[r²SCAN+rVV10] bare Co(0001), surface Co atom (bonded to 9 Co, and to C of the adsorbate; 0.2 Å above the adsorbate-free surface's top heavy atom) beside intact adsorbed MgCp2, coverage 1.19 per nm² (remark: partly dissociated, with a bond stretched by over 18%; at best metastable, as a reacted form is lower): shortest bond length Co-Co = 2.42 Å, longest bond length Co-Co = 2.55 Å, bond length Co-C (to the adsorbate) = 2.37 Å